Simulation summary

## Ir2Te5 (iridium telluride) (P-1, no. 2), gap: HSE06, wavelength: 365, period: 100, width: 30, height: 150
Meep, on r²SCAN+rVV10 results
wire-grid extinction ratio at 365 nm: 43.9 dB
wire-grid transmittance at 365 nm: 62 %

## TaW2Si6 (tantalum tungsten silicide) (I4/mmm, no. 139)
Meep, on r²SCAN results
wire-grid extinction ratio at 365 nm: 59.9 dB
wire-grid transmittance at 365 nm: 57 %

## Ga2BiSb (gallium bismuth antimonide) (I-42d, no. 122)
Meep, on r²SCAN+rVV10 results
wire-grid extinction ratio at 365 nm: 60.1 dB
wire-grid transmittance at 365 nm: 58 %

## SnAuPt2Sc3Sb2 (P3m1, no. 156)
Meep, on r²SCAN with the gap of HSE06 results
wire-grid extinction ratio at 365 nm: 35.8 dB
wire-grid transmittance at 365 nm: 64 %

## Nb3VN4 (P-6m2)
Meep, on r²SCAN results
wire-grid extinction ratio at 365 nm: 45.2 dB
wire-grid transmittance at 365 nm: 60 %

## rhodium orthovanadate (P4_3, no. 78)
Meep, on r²SCAN+U with the gap of HSE06 results
wire-grid extinction ratio at 365 nm: 23.9 dB
wire-grid transmittance at 365 nm: 66 %

## Mg9Ag6Sb8 (F-43m)
Meep, on r²SCAN with the gap of HSE06 results
wire-grid extinction ratio at 365 nm: 50.3 dB
wire-grid transmittance at 365 nm: 58 %

## TiNb3O6 (P6322)
Meep, on r²SCAN with the gap of HSE06 results
wire-grid extinction ratio at 365 nm: 22.6 dB
wire-grid transmittance at 365 nm: 69 %

## Os2IrSi4 (osmium iridium silicide) (I4_1/a, no. 88)
Meep, on r²SCAN results
wire-grid extinction ratio at 365 nm: 38.8 dB
wire-grid transmittance at 365 nm: 61 %

## ReAlSi (rhenium aluminum silicide) (P4/nmm, no. 129)
Meep, on r²SCAN with the gap of HSE06 results
wire-grid extinction ratio at 365 nm: 25.4 dB
wire-grid transmittance at 365 nm: 47 %

## SnGe3Si4 (I-42m)
Meep, on r²SCAN with the gap of HSE06 results
wire-grid extinction ratio at 365 nm: 44.1 dB
wire-grid transmittance at 365 nm: 52 %

## Ta2ReMn (Fm-3m)
Meep, on r²SCAN results
wire-grid extinction ratio at 365 nm: 41.8 dB
wire-grid transmittance at 365 nm: 64 %

## CuGe3Si (R-3m, no. 166)
Meep, on r²SCAN results
wire-grid extinction ratio at 365 nm: 46.1 dB
wire-grid transmittance at 365 nm: 60 %

## monoclinic WO2 (P21/c)
Meep, on r²SCAN+U with the gap of HSE06 results
wire-grid extinction ratio at 365 nm: 14.2 dB
wire-grid transmittance at 365 nm: 74 %

## Ag3PbGe4P6 (Fmm2)
Meep, on r²SCAN with the gap of HSE06 results
wire-grid extinction ratio at 365 nm: 55.9 dB
wire-grid transmittance at 365 nm: 59 %

## intermetallic IrPtGa3 (P-4c2, no. 116)
Meep, on r²SCAN results
wire-grid extinction ratio at 365 nm: 42.2 dB
wire-grid transmittance at 365 nm: 62 %

## Nd3Dy3Pb2C2 (neodymium dysprosium lead carbide) (R-3m, no. 166)
Meep, on r²SCAN results
wire-grid extinction ratio at 365 nm: 35.4 dB
wire-grid transmittance at 365 nm: 64 %

## higher manganese silicide Mn4Si7
Meep, on r²SCAN with the gap of HSE06 results
wire-grid extinction ratio at 365 nm: 27.1 dB
wire-grid transmittance at 365 nm: 64 %

## Ga3AgSb2Te2 (P-4m2, no. 115)
Meep, on r²SCAN+rVV10 with the gap of HSE06 results
wire-grid extinction ratio at 365 nm: 27.4 dB
wire-grid transmittance at 365 nm: 66 %

## LiScNiSi (lithium scandium nickel silicide) (F-43m, no. 216)
Meep, on r²SCAN with the gap of HSE06 results
wire-grid extinction ratio at 365 nm: 39.3 dB
wire-grid transmittance at 365 nm: 62 %

## half-Heusler IrNbGe, gap: HSE06, wavelength: 365, period: 100, width: 30, height: 150
an index that was given by hand results
remark: a lower bound, with an index that was given by hand
wire-grid extinction ratio at 365 nm: 67.6 dB

## Hf5Si3B (P6_3/mcm, no. 193)
Meep, on r²SCAN results
wire-grid extinction ratio at 365 nm: 33.6 dB
wire-grid transmittance at 365 nm: 65 %

## VW2Si6 (I4/mmm)
Meep, on r²SCAN results
wire-grid extinction ratio at 365 nm: 46.3 dB
wire-grid transmittance at 365 nm: 52 %

## Al5Cu2Mn4CrSi6 (P4mm, no. 99)
Meep, on r²SCAN results
wire-grid extinction ratio at 365 nm: 58.2 dB
wire-grid transmittance at 365 nm: 59 %